Computed values

* In3PAs2 (space group Pmm2), +1% biaxial strain in the (001) plane: GFN1-xTB (tight binding) energy relative to the unstrained cell 0.877 meV/atom, mean in-plane stress, positive in tension 0.519 GPa
* Co2 Ir1 (space group No. 156), ε = +1% along [1-100], all other strain components zero: PBE density of states within about 0.4 eV of the Fermi level 1.169 states/eV per atom, largest spin moment on one atom 1.729 μB, energy relative to the unstrained cell 1.621 meV/atom, uniaxial stress, positive in tension 4.264 GPa